DFT results

* trigonal HgZnS$_2$ (#156): r2SCAN directional harmonic mean hole mass ⟨1/m$_h$*⟩⁻¹ 0.303 m0
* rhombohedral AgLaTe$_2$ (#166): optB88-vdW directional harmonic mean hole mass ⟨1/m$_h$*⟩⁻¹ 0.539 m0, Hill shear modulus 13.42 GPa, Hill-averaged Young's modulus 36.95 GPa, elastic stiffness c11 76.47 GPa, elastic stiffness c12 40.81 GPa
* monoclinic Pd$_2$Sn$_2$SeS$_5$ (#8): r2SCAN+rVV10 directional harmonic mean hole mass ⟨1/m$_h$*⟩⁻¹ 1.265 m0, maximum zone-centre phonon frequency ω$_{max}$ of the modelled cell 382.1 cm-1, mixing energy relative to PdSnSe$_3$ and PdSnS$_3$ in the C2/m structure -0.503 meV atom⁻¹
* Sn3Zn2SeSTe3 (#8): TM directional harmonic mean hole mass ⟨1/m$_h$*⟩⁻¹ 0.416 m0
* monoclinic Ca$_2$La$_2$Ag$_2$SeS$_5$ (#8): r2SCAN (remark: doubtful) directional harmonic mean hole mass ⟨1/m$_h$*⟩⁻¹ 0.499 m0
* Sn4Se5S3 (Cm): r2SCAN (remark: doubtful) directional harmonic mean hole mass ⟨1/m$_h$*⟩⁻¹ 0.654 m0
* CsLi2VO4 (I-42m): LDA+U (remark: doubtful) directional harmonic mean hole mass ⟨1/m$_h$*⟩⁻¹ 1.415 m0
* orthorhombic ScGaAlN$_3$ (#44): PBEsol directional harmonic mean hole mass ⟨1/m$_h$*⟩⁻¹ 0.499 m0, Hill shear modulus 136.1 GPa, Hill-averaged Young's modulus 340.4 GPa, Voigt-Reuss-Hill Poisson ratio ν$_{VRH}$ 0.250, longitudinal sound velocity v$_l$ (polycrystalline) 8.839 km s⁻¹
* monoclinic Sc$_5$InN$_6$ (#10): PBEsol directional harmonic mean hole mass ⟨1/m$_h$*⟩⁻¹ 0.426 m0, Hill shear modulus 145.7 GPa, Hill-averaged Young's modulus 354.0 GPa, Voigt-Reuss-Hill Poisson ratio ν$_{VRH}$ 0.215, longitudinal sound velocity v$_l$ (polycrystalline) 8.827 km s⁻¹
* rhombohedral MgGeTe$_2$ (#166): LDA (remark: doubtful: the gap is so narrow that the bands may be inverted) directional harmonic mean hole mass ⟨1/m$_h$*⟩⁻¹ 0.716 m0
* tetragonal Li$_2$InGaTe$_4$ (#82): r2SCAN+D3(BJ)-ATM directional harmonic mean hole mass ⟨1/m$_h$*⟩⁻¹ 0.412 m0
* trigonal LaRuBiO$_6$ (#149): PBEsol (remark: doubtful: the gap is so narrow that the bands may be inverted) directional harmonic mean hole mass ⟨1/m$_h$*⟩⁻¹ 1.711 m0